| crystal | space group | system | method | remark | result |
|---|---|---|---|---|---|
| β-Si3N4(0001) functionalized with NH2 at 6.0/nm² and NH at 6.0/nm² | - | band of the C-H stretch of CH3 bonded to N (one mode per cell) at the reacting site before the step N-Hf(NH2)(NEtMe)2* + NH3 → N-Hf(NH2)2(NEtMe)* + HNEtMe (earlier: Hf(NEtMe)4 binds at N-H and loses NEtMe as HNEtMe, then NH3 replaces the grafted group's NEtMe with NH2, releasing HNEtMe), cell area 1.5 nm² | DFT-PBEsol | such values missed their lab check in r2SCAN+rVV10 | wave number (harmonic) 3006 cm-1 |
| amorphous In-Ga-Zn-O (In:Ga:Zn = 2:3:1) | - | In atom (bonded to 6 O; 3.52 Å from the defect) at an O vacancy (charge +2; the missing O was bonded to 1 In and 2 Ga; nearest metals Ga at 2.3 Å, Ga at 2.4 Å, In at 2.6 Å, Zn at 2.8 Å and Ga at 3.1 Å) | HSE06 on r²SCAN geometries | such values missed their lab check, which had only other elements; a learned potential made the glass; includes a lasting rearrangement of the glass | quadrupole coupling constant C_Q of ¹¹⁵In 145 MHz |
| NO on the Al-terminated (110) surface of D0₂₃ ZrAl3 | - | - | detailed balance with unit sticking on rev-vdW-DF2 | this method missed its lab check on binding energies; some starts fell apart, so it may be short-lived | log10 of the thermal desorption rate constant k_des in s⁻¹ at 200 °C -16.6; log10 of the thermal desorption rate constant k_des in s⁻¹ at 300 °C -10.7; log10 of the thermal desorption rate constant k_des in s⁻¹ at 400 °C -6.6 |
| bilayer of GaSe-type GaInS2 (S-Ga-In-S from the bottom) on HfSe2 in AbC BaaB stacking | - | anion positions in capital letters, lowest plane first, strained to remove the lattice mismatch | r²SCAN+rVV10 | not checked against measurements | Γ-point valence band edge referenced to the upper vacuum level -6.268 eV; layer 1 contribution to the VBM (layers counted from the bottom) 100 %; layer 2 contribution to the VBM (layers counted from the bottom) 0.00 %; E_CBM(M) − E_vac (top side) -5.417 eV; layer 1 character of the conduction-band minimum (bottom layer = 1) 99 %; layer 2 character of the conduction-band minimum (bottom layer = 1) 1 % |
| La,F-codoped polar orthorhombic Hf0.5Zr0.5O2 (Pca2₁) with La on 3.12% of cation sites and F on 1.56% of anion sites | - | cell relaxed to zero stress, single Zr16Hf15LaO63F SQS, lowest-energy polarization inversion path found with no imposed uniformity, 32 f.u. | r²SCAN+rVV10 | - | cell volume per cation at the saddle point 33.87 Å3; computed energy band gap (at the transition state) 4.59 eV |
| amorphous In-Ga-Zn-O (In:Ga:Zn = 2:1:3) | - | O atom (bonded to 4 In and 1 Zn; 3.00 Å from the defect) at an O vacancy with one H 2.2 Å away (charge -1; as H on metal; the missing O was bonded to 1 Ga and 2 Zn; the metals nearest to the vacant site are In at 1.6 Å, In at 1.8 Å, Ga at 2.5 Å, Zn at 2.6 Å and Zn at 3.2 Å) | LAK on r²SCAN geometries | such values missed their lab check; a learned potential made the glass; the structure isn't a minimum in HSE06; metals trap two of the electrons, and in HSE06 such forms are almost never as stable as charge +1; includes a lasting rearrangement of the glass | C_Q (e²qQ/h) of ¹⁷O -0.98 MHz |
| sapphire (alumina) | - | Sc replacing Al (Sc(Al)), charge +1, spin 1/2, about C1 symmetry, nucleus: O with 3 Al at 1.85 to 1.95 Å and 1 Sc at 2.04 Å, 2.49 Å from the atom with the most spin | r²SCAN on HSE06 geometries | - | ¹⁷O nuclear quadrupole coupling e²Qq/h 1.66 MHz; atomic spin population (Voronoi partitioning) 0.063 electrons |
| rutile titanium dioxide | No. 136 | Pd replacing Ti (Pd(Ti)), spin-polarized, total moment 2 μB at charge state +2 and 1 μB at charge state +1 | HISS | the same atoms are lower as another defect; depends on the cell's size; from an extrapolated curve; such values missed their lab check | reorganization energy in charge state +2, from the optimized geometry of charge state +1 1.24 eV; S (q = +2, from the q = +1 geometry) 31 |
| substitutional nitrogen on the oxygen site with additional hydrogen in the vicinity of the amorphous Al2O3/bixbyite In2O3(001) interface | - | located in bixbyite-type In2O3 at a distance of 2.5 Å from interface 1 | DFT-r2SCAN | one site in one model; the passivant doesn't stay bonded at the defect; its depth differs with its charge; this method missed its lab check | O–H separation at charge state +5 0.974 angstrom; harmonic-approximation O-H stretch wavenumber ν̃ at q = +5 3560 cm-1; anharmonic O-H stretch vibration wavenumber, q = +5 3348 cm-1; harmonic O-D stretch wavenumber at charge state +5 2592 cm-1; anharmonic O-deuterium stretching vibrational frequency in the +5 charge state 2479 cm-1 |
| wet-etch reaction in which aqueous NH2O⁻ breaks the Si-Si bond of silicon modeled as a SiH(SiH3)(OH)-SiH3 cluster | - | 3 additional explicit H₂O, etchant at 1 mol L⁻¹, associative reaction path | r²SCAN-D4/SMD//B3LYP-D4 | this method missed its lab check | free energy of the pre-reaction complex with respect to the isolated reactants at 25 °C -21.4 kJ mol⁻¹; free energy of TS1 (Si–O formation with H transfer) relative to the isolated reactants at 25 °C 9.2 kJ mol⁻¹; G(first intermediate, adduct) − G(separated reactants) at 25 °C -8.2 kJ mol⁻¹; ΔG‡ of TS2 (Si–Si scission, 25 °C) measured from the separated reactants 23.4 kJ mol⁻¹; relative free energy of the bond-cleaved second intermediate bearing a new group on its center (25 °C, sum of isolated reactants set to zero) 0.8 kJ mol⁻¹; relative Gibbs energy of the third transition state (hydrogen transfer, 25 °C, separated reactants = 0) -6.1 kJ mol⁻¹ |
| solid Os(C9H12)(acac)2 (C9H12 has SMILES C1=CC2CC=CC(C1)C2) | - | molecular crystal, P-1 symmetry, primitive-cell Z = 2, hypothetical structure with the Ru analogue as template | rev-vdW-DF2 | - | calculated density 1.942 g/cm3; lowest optic mode frequency at the Brillouin-zone centre 20 cm-1 |
| amorphous Ta2O5 with a surface OH density of 4.7 nm⁻² | - | surface Ta atom (bonded to 6 O; 3.8 Å below the adsorbate-free surface's top heavy atom) beside intact adsorbed pyridine, adsorbed at an areal density of 0.79/nm² | r²SCAN+rVV10 | one small patch, and a learned potential made the glass; the surface is metastable, as it has a lower form | Ta-O bond length (min) 1.87 angstrom; d_max(Ta–O) 2.30 angstrom |
| bare 4H-SiC(11-20) | - | etch step Cl2(g) → 2 Cl (each on 1 Si) (Cl2 breaking its Cl-Cl bond), 1.07 nm² surface cell | r²SCAN+rVV10 | the saddle may be that of another motion | TS Bader partial charge on the reacting Si atom 2.90 e |
| α-cristobalite SiO2(101) surface with 4.9 single silanol groups per nm² | - | band of the antisymmetric Hf-Cl stretch of Cl bonded to Hf (one mode per cell) at the reacting site after the step Mg-O-H* + HfCl4 → Mg-O-HfCl3* + HCl (earlier: MgCp2 binds at O-H and loses Cp as CpH, then H2O replaces the grafted group's Cp with OH, releasing CpH), cell area 1.6 nm² | DFT-PBEsol | not checked against measurements; the product may have lower forms; less sure, as it couples to atoms that were held | IR intensity per cell from the dynamic dipole normal to the surface 39 km/mol |
| clean Rh(111) | - | reaction Cl* + SiMe3* → SiMe3Cl (ligand's removal by a reducing agent's fragment; following SiMe3Cl → SiMe3* + Cl*; the grafted Si is bonded to one Rh of the surface), 0.99 nm² surface cell | transition-state theory on r²SCAN+rVV10 | not checked against measurements; r2SCAN+rVV10's magnetism here may be an artefact; the products lie above the transition state | log10 of k in 1/s for the activated step at a temperature of 100 °C -10.9; log10 of k in 1/s for the activated step at a temperature of 200 °C -5.8; log10 of k in 1/s for the activated step at a temperature of 300 °C -2.6; log10 of k in 1/s for the activated step at a temperature of 400 °C -0.3 |
| shorted FeCAP made of (001)-oriented Pca21 Hf0.5Zr0.5O2 and (111)-oriented, nitrogen-terminated TiN electrodes | - | 8 cation planes thick, ordered alloy, rock-salt TiN strained to fit the film, abrupt single-domain model, polarization counted from cubic fluorite, with 1 O added for each outermost cation at its top interface, polarized toward the top interface | LDA on r²SCAN+rVV10 geometries | not checked against measurements; an electrode reconstructed; an electrode reconstructed in the reference capacitor | change in electron barrier height at the top interface relative to the stoichiometric interface -1.84 eV |